Crystal & Space group & System & Method & Surface energy per unit area [J/m²] \\
\hline
kravtsovite (PdAg$_2$S) & - & (110)-oriented surface & r2SCAN+rVV10 & 0.8 \\
monoclinic GaPSe$_2$S$_2$(10$\bar{1}$) surface & C2, No. 5 & - & r2SCAN & 0.3 \\